Calculated properties

When the band of the symmetric Si-Cl stretch of Cl bonded to Si (mixed with the skeletal bend at SiH bonded to two Cl and O; one mode per cell) at the reacting site after the step O-H* + SiHCl3 → O-SiHCl2* + HCl on amorphous SiO2 surface model (OH coverage = 4.1 nm⁻²) (in-plane cell area of 1.5 nm²) is calculated with rev-vdW-DF2 (remark: not checked against measurements; one small patch, and a learned potential made the glass; the product may have lower forms; less sure, as it couples to atoms that were held), the infrared intensity per cell for polarization perpendicular to the surface is 0.1 km/mol.